Calculated properties

* V3Si2C2N3 (space group R3m): N12 total magnetic moment per atom 0.06 μB/atom
* hafnium triselenide (space group #63), at a pressure of 1 GPa: HSE06+D3(BJ) theoretical direct gap E_g,dir 1.185 eV